{"formula": "initially bare Ge(100), with buckled dimers (p(2×2)), then modified (added O: 18.8 per nm²)", "case": "recoil ejection of GeO from the surface, kick along the outward normal to the group GeO as a whole with ligands that it shared with its neighbours, which has 3 Ge-O and 1 O-Ge bonds to the surface and whose Ge lies 1.11 Å below the highest atom, 1.28 nm² cell at 0 K, one trajectory after a recoil of 18.21 eV, the departing fragment being the kicked atoms with any ligands that hung on them, less any that have broken away", "xc": "r2SCAN molecular dynamics", "magnetic moment within the departing fragment's atomic spheres (at 100.11 fs) [μB]": 0.04, "magnetic moment within the departing fragment's atomic spheres (at 134.23 fs) [μB]": 0.00, "magnetic moment within the departing fragment's atomic spheres (at 181.9 fs) [μB]": 0.00}
{"formula": "H–Si(100)(2×1) with one Si–H bond per dimer atom", "case": "band of the antisymmetric Mo-N stretch of N bonded to C and Mo (mixed with the C-N stretch of N bonded to C and Mo; rock of CH3 bonded to C; one mode per cell) at the reacting site after the step Si-H* + Mo(NtBu)2(NMe2)2 → Si-Mo(NtBu)2(NMe2)* + HNMe2, cell area 1.2 nm²", "xc": "PBEsol", "remark": "the product may have lower forms", "mean length of the stretching bonds [Å]": 1.755}
{"formula": "IrSi", "sg": "Pnma, #62", "case": "MnP-type phase, cell edges b < a < c, stretched along [001] with zero transverse and shear stresses", "xc": "r2SCAN", "volume change (at 15% tensile strain) [%]": 2.9, "volume change (at 17.5% tensile strain) [%]": 3.7, "volume change (at 18.8% tensile strain) [%]": 4.0, "volume change (at 20% tensile strain) [%]": 4.2}
{"formula": "a-InZnO (In:Zn = 1:2)", "case": "Zn atom (bonded to 4 O at 1.95 to 2.03 Å) (the lower in coupling of 2 such), undefected host, quenched structure no. 3", "xc": "r2SCAN with semicore states", "remark": "such values missed their lab check; a learned potential made the glass", "quadrupole coupling C_Q of ⁶⁷Zn [MHz]": 15.1}